Calculated properties

r2SCAN meta-GGA predicts that SrPdH2 [P4/mbm] has a density of 5.85 g cm⁻³, a cohesive energy per atom of 3.23 eV per atom and a total density of states (TDOS) at E_F of 0.106 per eV per atom.
r2SCAN meta-GGA gives HfGa2-type Al₂Ti a r2SCAN electron-phonon resistivity at 300 K in the lowest-resistivity direction of 14.23 μΩ cm, a resistivity ratio of the least conductive to the most conductive direction at the r2SCAN level of 1.86, an electrical resistivity due to phonon scattering at 77 K, calculated with Ziman's formula and the r2SCAN functional of 1.33 μΩ cm, a r2SCAN phonon-limited TCR at 300 K of 0.408 % per K, a Drude relaxation time at 300 K (r2SCAN) of 25.4 fs and a ħω_p (r²SCAN) of 3.39 eV.
r2SCAN meta-GGA gives rubidium bismuth oxide (RbBiO₂) [#46] a volume of 23.4 Å³ per atom.
a calculation of effective masses (r2SCAN on HSE06+D3's structure, without spin-orbit coupling) gives CdS [P3m1] a m_h* along the lightest direction of 1.29 mₑ, a hole effective mass in the heaviest direction of 1.30 mₑ, a VB1–VB2 splitting at the VBM of 0.00 eV, a smallest splitting between the lowest and next conduction bands near the conduction band minimum of 0.88 eV and a smallest separation ΔE_min to the next band for near-edge hole states of 0.00 eV. Experimentally, CdS (wurtzite, P63mc) has a hole mass of 0.8 m_e.